With optB88-vdW//rev-vdW-DF2, we obtain for the SiH2Cl2 adsorbate on Mo(321) (remark: the same calculation in rev-vdW-DF2 missed its lab check on binding energies; some starts fell apart, so it may be short-lived) a harmonic free energy of adsorption at 10 Pa (200 °C) of 0.33 eV, a harmonic free energy of adsorption at 10 Pa (300 °C) of 0.56 eV and a harmonic free energy of adsorption at 10 Pa (400 °C) of 0.80 eV.

Calculations on atomic Cl adsorbed on Si/Ti-terminated Ti5Si3(0001) with optB88-vdW//rev-vdW-DF2 (remark: the same calculation in rev-vdW-DF2 missed its lab check on binding energies; the program warned about an electronic state) yield a harmonic free energy of adsorption at 10 Pa (200 °C) of -4.01 eV, a harmonic free energy of adsorption at 10 Pa (300 °C) of -3.80 eV and a harmonic free energy of adsorption at 10 Pa (400 °C) of -3.59 eV.

With r2SCAN+rVV10//rev-vdW-DF2, we obtain for the CH3NCCH2 adsorbate on Ru(10-11) (remark: the same calculation in rev-vdW-DF2 missed its lab check on binding energies) a harmonic free energy of adsorption at 10 Pa (200 °C) of -2.36 eV, a harmonic free energy of adsorption at 10 Pa (300 °C) of -2.06 eV and a harmonic free energy of adsorption at 10 Pa (400 °C) of -1.76 eV.

With rev-vdW-DF2, we obtain for Rh(EtCp)(chd) adsorbed on Rh(111) (chd: 1,3-cyclohexadiene) (remark: this method missed its lab check on binding energies) a harmonic free energy of adsorption at 10 Pa (200 °C) of -0.18 eV, a harmonic free energy of adsorption at 10 Pa (300 °C) of 0.10 eV and a harmonic free energy of adsorption at 10 Pa (400 °C) of 0.38 eV.

With optB88-vdW//rev-vdW-DF2, we obtain for CH3NCH2 on Al/Ir-terminated IrAl(110) (remark: the same calculation in rev-vdW-DF2 missed its lab check on binding energies) a harmonic free energy of adsorption at 10 Pa (200 °C) of -0.20 eV, a harmonic free energy of adsorption at 10 Pa (300 °C) of 0.08 eV and a harmonic free energy of adsorption at 10 Pa (400 °C) of 0.36 eV.

Calculations on AlH2F* on Al-terminated Al3Ta(110) with r2SCAN+rVV10//rev-vdW-DF2 (remark: the same calculation in rev-vdW-DF2 missed its lab check on binding energies) yield a harmonic free energy of adsorption at 10 Pa (200 °C) of -1.03 eV, a harmonic free energy of adsorption at 10 Pa (300 °C) of -0.77 eV and a harmonic free energy of adsorption at 10 Pa (400 °C) of -0.51 eV.

With optB88-vdW//rev-vdW-DF2, we obtain for CH3* on Si-terminated NbSi2(10-12) (remark: the same calculation in rev-vdW-DF2 missed its lab check on binding energies) a harmonic free energy of adsorption at 10 Pa (200 °C) of -1.21 eV, a harmonic free energy of adsorption at 10 Pa (300 °C) of -0.96 eV and a harmonic free energy of adsorption at 10 Pa (400 °C) of -0.72 eV.

Calculations on Al(Me-amd)Cl2 adsorbed on Al-terminated RuAl(100) (Me-amd: N,N'-dimethylacetamidinate) with rev-vdW-DF2 (remark: this method missed its lab check on binding energies) yield a harmonic free energy of adsorption at 10 Pa (200 °C) of -0.74 eV, a harmonic free energy of adsorption at 10 Pa (300 °C) of -0.41 eV and a harmonic free energy of adsorption at 10 Pa (400 °C) of -0.08 eV.

With r2SCAN+rVV10//rev-vdW-DF2, we obtain for SiF4 adsorbed on Ru/Si-terminated CsCl-type RuSi(110) (remark: the same calculation in rev-vdW-DF2 missed its lab check on binding energies) a harmonic free energy of adsorption at 10 Pa (200 °C) of 0.80 eV, a harmonic free energy of adsorption at 10 Pa (300 °C) of 1.01 eV and a harmonic free energy of adsorption at 10 Pa (400 °C) of 1.21 eV.

Calculations on CH3C(CH2)NH2* on Si-terminated CoSi2(111) with rev-vdW-DF2 (remark: this method missed its lab check on binding energies) yield a harmonic free energy of adsorption at 10 Pa (200 °C) of 0.14 eV, a harmonic free energy of adsorption at 10 Pa (300 °C) of 0.40 eV and a harmonic free energy of adsorption at 10 Pa (400 °C) of 0.65 eV.

Calculations on CH3CHO on Al/Co-terminated CoAl(110) with optB88-vdW//rev-vdW-DF2 (remark: the same calculation in rev-vdW-DF2 missed its lab check on binding energies) yield a harmonic free energy of adsorption at 10 Pa (200 °C) of -0.10 eV, a harmonic free energy of adsorption at 10 Pa (300 °C) of 0.18 eV and a harmonic free energy of adsorption at 10 Pa (400 °C) of 0.46 eV.

With r2SCAN+rVV10//rev-vdW-DF2, we obtain for HCHO on δ-Ni2Si(100), Ni-terminated, in the b < a < c axis setting (remark: the same calculation in rev-vdW-DF2 missed its lab check on binding energies) a harmonic free energy of adsorption at 10 Pa (200 °C) of -0.04 eV, a harmonic free energy of adsorption at 10 Pa (300 °C) of 0.21 eV and a harmonic free energy of adsorption at 10 Pa (400 °C) of 0.46 eV.

With r2SCAN+rVV10//rev-vdW-DF2, we obtain for MoO2I adsorbed on the Si-terminated (10-11) surface of hexagonal MoSi2 (remark: the same calculation in rev-vdW-DF2 missed its lab check on binding energies) a harmonic free energy of adsorption at 10 Pa (200 °C) of -3.72 eV, a harmonic free energy of adsorption at 10 Pa (300 °C) of -3.41 eV and a harmonic free energy of adsorption at 10 Pa (400 °C) of -3.11 eV.

With r2SCAN+rVV10//rev-vdW-DF2, we obtain for the CH3CCH adsorbate on Cu(111) (remark: the same calculation in rev-vdW-DF2 missed its lab check on binding energies) a harmonic free energy of adsorption at 10 Pa (200 °C) of -0.55 eV, a harmonic free energy of adsorption at 10 Pa (300 °C) of -0.29 eV and a harmonic free energy of adsorption at 10 Pa (400 °C) of -0.04 eV.

With RPBE//rev-vdW-DF2, we obtain for AlH2(CH3CH(CH3)O) on the Al-termination of Al3Ti(110) (remark: the same calculation in rev-vdW-DF2 missed its lab check on binding energies) a harmonic free energy of adsorption at 10 Pa (200 °C) of -0.15 eV, a harmonic free energy of adsorption at 10 Pa (300 °C) of 0.14 eV and a harmonic free energy of adsorption at 10 Pa (400 °C) of 0.42 eV.

With r2SCAN+rVV10//rev-vdW-DF2, we obtain for MeCpH adsorbed on Ir(111) (MeCpH: 1-methylcyclopentadiene) (remark: the same calculation in rev-vdW-DF2 missed its lab check on binding energies) a harmonic free energy of adsorption at 10 Pa (200 °C) of -1.45 eV, a harmonic free energy of adsorption at 10 Pa (300 °C) of -1.15 eV and a harmonic free energy of adsorption at 10 Pa (400 °C) of -0.84 eV.